Calculated properties

SevenNet-l3i5+D3(BJ) (machine-learned potential) gives monoclinic C$_{8}$H$_{20}$AsLiO$_{4}$ (space group C2/c) (at 12 gigapascals) (remark: without LO-TO splitting) a highest zone-center phonon frequency of 3255 cm-1.
HSE predicts that TiV2C2 (space group Immm) (remark: without LO-TO splitting) has a highest zone-center phonon frequency of 714 cm-1.
EAM (force field) gives tetragonal Cu$_{5}$Ta$_{3}$ (space group P4/mmm) (remark: without LO-TO splitting) a highest zone-center phonon frequency of 254 cm-1.
EAM (force field) predicts that tetrataenite (FeNi) (at 4 gigapascals) (remark: without LO-TO splitting) has a highest zone-center phonon frequency of 533 cm-1.